orthorhombic Co4FePt3 (Immm) | r2SCAN | electric field gradient (EFG) V_zz at iron nuclei: -1.57 ×10²¹ V/m² | electric field gradient asymmetry η at the iron nucleus: 0.12
monoclinic Nb2O13Se4 (Pc), Ti_Nb, at (0.35, 0.49, 0.89) on Wyckoff site 2a, growth optimized to form this defect | r2SCAN with HSE06 band edges | formation energy (E_F = E_g/2): 0.57 eV
triclinic P2PdSi3 (P1), electron carriers | r2SCAN with spin–orbit coupling (remark: The undoped crystal's own electrons and holes change the coefficient by 10 μV/K or more up to 10¹⁸ per cm³ at 300 K, up to 10¹⁹ at 600 K and up to 10²⁰ at 900 K, and the second set's often at heavier doping and lower temperature too. Those values hang on the gap, and on giving electrons and holes the same relaxation time. r2SCAN usually makes a gap too narrow. HSE06 gives these bands a gap of 0.35 eV) | peak thermoelectric power factor per relaxation time at 300 K: 11 ×10¹⁰ W/(m K² s) | peak thermoelectric power factor per relaxation time at 600 K: 32 ×10¹⁰ W/(m K² s) | peak thermoelectric power factor per relaxation time at 900 K: 53 ×10¹⁰ W/(m K² s)
rhombohedral CrMg3N8Ta3 (R-3m) | r2SCAN with spin–orbit coupling | orbital magnetic moment of chromium with spins along [0.50 1 −0.09]: -0.021 μ_B | orbital magnetic moment of tantalum with spins along [0.50 1 −0.09]: -0.001 μ_B | orbital contribution to the Cr magnetic moment with spins oriented along the a axis: -0.020 μ_B
rhombohedral CdGa4Sb4Se (R3m) | r2SCAN+rVV10 and r2SCAN | polaron effective mass m_p* (holes): 0.35 m0
Fm-3m NbN(100) on Cc Ga2S3(010) | r2SCAN+rVV10 | interfacial dipole: -1.90 eV
tetragonal Cu2La2O2SeTe (P4mm), hole carriers | HSE06 with spin–orbit coupling | maximum S²σ/τ at 300 K for abs(S) ≥ 100 μV/K: 4.4 ×10¹⁰ W/(m K² s)
a-Al0.9Pr0.1O1.5 deposited on 4H-SiC | r2SCAN (remark: a learned potential made the glass) | dielectric layer mass density: 3.436 g/cm³ | insulator ε_∞: 2.838
tetragonal AlCFeY2 (P4/mmm) | r2SCAN with spin–orbit coupling | orbital contribution to the Fe magnetic moment with spins oriented along the a axis: 0.028 μ_B
monoclinic Al2S2Se2Zn (C2) | r2SCAN | one-dimensional r.m.s. amplitude of vibration of zinc atoms at 298 K: 0.109 Å | one-dimensional r.m.s. amplitude of vibration of aluminum atoms at 298 K: 0.095 Å | one-dimensional r.m.s. amplitude of vibration of selenium atoms at 298 K: 0.096 Å | one-dimensional r.m.s. amplitude of vibration of sulfur atoms at 298 K: 0.097 Å
Ba5Ti2N6 (P-1), holes | r2SCAN with spin–orbit coupling | peak thermoelectric power factor per relaxation time at 600 K: 13 ×10¹⁰ W/(m K² s) | peak thermoelectric power factor per relaxation time at 900 K: 13 ×10¹⁰ W/(m K² s)
hexagonal Cu2Hf3PtZn3 (P-62m) | r2SCAN | electric field gradient asymmetry η at the hafnium nucleus: 0.44 | electric field gradient (EFG) V_zz at platinum nuclei: 10.6 ×10²¹ V/m² | electric field gradient asymmetry η at the platinum nucleus: 0.00
orthorhombic AuHfZn2 (Cmcm) | r2SCAN | magnitude of e²qQ/h at the Au site: 331 MHz | max. NQR freq. (Au): 167 MHz
orthorhombic AlBa3P3 (Cmce) | HSE06 with spin–orbit coupling | undoped thermopower S at 600 K with relaxation time inversely proportional to the DOS: -866 μV K⁻¹
orthorhombic AgAu2 (Immm) | r2SCAN | minimum unscreened ħω_p over polarizations: 7.92 eV | lowest plasmon energy: 21.43 eV | hyperbolic spectral bandwidth Δ(ħω): 0.00 eV
monoclinic Co2Ni3Ti4 (C2/m) | r2SCAN with spin–orbit coupling | orbital magnetic moment of cobalt with spins along [−0.59 0 1]: 0.049 μ_B | orbital magnetic moment of cobalt with spins along [1 0 0.69]: 0.048 μ_B
monoclinic zirconia, Si_Zr, under the most favorable growth conditions for the defect | r2SCAN with HSE06 band edges (remark: further charges may be stable) | formation energy at the VBM for charge state +4: -0.78 eV | formation energy at the VBM for charge state +3: -0.10 eV | formation energy at the VBM for charge state +2: 0.53 eV
monoclinic In2S7Sn3 (P2_1/m), hole carriers | r2SCAN with spin–orbit coupling (remark: The undoped crystal's own electrons and holes change the coefficient by 10 μV/K or more up to 10¹⁸ per cm³ at 600 K and up to 10¹⁹ at 900 K, and the second set's often at heavier doping and lower temperature too. Those values hang on the gap, and on giving electrons and holes the same relaxation time. r2SCAN usually makes a gap too narrow. HSE06 gives these bands a gap of 1.02 eV) | thermopower S with 1e+21 carriers/cm³ at 600 K: 63 μV K⁻¹
cubic thallium hexachloroplatinate (Fm-3m), hole carriers | HSE06 with spin–orbit coupling | peak thermoelectric power factor per relaxation time at 300 K: 32 ×10¹⁰ W/(m K² s) | peak thermoelectric power factor per relaxation time at 600 K: 55 ×10¹⁰ W/(m K² s) | peak thermoelectric power factor per relaxation time at 900 K: 67 ×10¹⁰ W/(m K² s)
FeAu2InO6 (C2/c) | r2SCAN with spin–orbit coupling | orbital magnetic moment of iron with spins along [4 0 −1]: 0.026 μ_B | orbital magnetic moment of iron with spins along [0.19 0 1]: 0.020 μ_B
Ni9Ga2Ge (P4/mmm) | r2SCAN with spin–orbit coupling | MAE density: -0.011 MJ/m³ | E_MAE: -0.0011 meV per magnetic atom
monoclinic bismuth tetratitanate (C2/c), Ti_Bi, under the most favorable growth conditions for the defect | r2SCAN with HSE06 band edges (remark: further charges may be stable) | formation energy at the VBM for charge state +1: -0.52 eV
triclinic GaInSSe3Zn (P1) | r2SCAN+rVV10 | one-dimensional r.m.s. amplitude of vibration of zinc atoms at 0 K: 0.049 Å | one-dimensional r.m.s. amplitude of vibration of indium atoms at 0 K: 0.041 Å | one-dimensional r.m.s. amplitude of vibration of gallium atoms at 0 K: 0.045 Å | one-dimensional r.m.s. amplitude of vibration of selenium atoms at 0 K: 0.044 Å | one-dimensional r.m.s. amplitude of vibration of sulfur atoms at 0 K: 0.053 Å
tetragonal Al4Ni3Rh (P4/mmm) | r2SCAN | hyperbolic spectral bandwidth Δ(ħω): 0.00 eV